Simulation summary

r²SCAN predicts that InGaAlAs3 in P3m1, trigonal has a CBM effective mass of 0.06 m₀.
optB88-vdW predicts that Pb3CdSSe3 in Imm2 has a CBM effective mass of 0.43 m₀.
GGA-PBEsol predicts that Cu2ZnBr4 in P-42m, tetragonal has a CBM effective mass of 0.23 m₀.
r2SCAN+D3(BJ) predicts that a 2D sheet of ordered HfS0.2Se1.8 in Cm, monoclinic (2 layers) (remark: doubtful) has a CBM effective mass of 0.40 m₀.
rVV10 predicts that MgCd2Cl6 in C2/m has a CBM effective mass of 0.38 m₀.
mTASK predicts that SrBe2P2 in I4/mmm, tetragonal has a CBM effective mass of 0.27 m₀.
HISS gives Sb3AsSe6 in P21/m a CBM effective mass of 0.22 m₀.
r2SCAN+D3(BJ) predicts that H4MnS2Cl2 in C2/m has a CBM effective mass of 1.24 m₀.
r²SCAN gives InGaAl3P5 in Imm2 (remark: doubtful) a CBM effective mass of 0.34 m₀.
mBJ gives ordered ZnAs1.25P0.75 in P1, triclinic a CBM effective mass of 0.54 m₀.
DFT-LDA gives Na2HfI6 in R-3 (remark: doubtful) a CBM effective mass of 1.42 m₀.
GGA-PBEsol gives RbZnI3 in C2/m, monoclinic a CBM effective mass of 0.31 m₀.
GGA-PBEsol predicts that YSc2Al2N5 in C2/m, monoclinic (remark: doubtful) has a CBM effective mass of 0.36 m₀.
rev-vdW-DF2 gives a 2D sheet of AsP5 in Cm, monoclinic (3 layers) a CBM effective mass of 0.17 m₀.
SG4 predicts that a 2D sheet of ScBiSb2Se6 in Cm, monoclinic (1 layer) has a CBM effective mass of 0.19 m₀.
r²SCAN predicts that BeSeO in P213, cubic has a CBM effective mass of 0.69 m₀.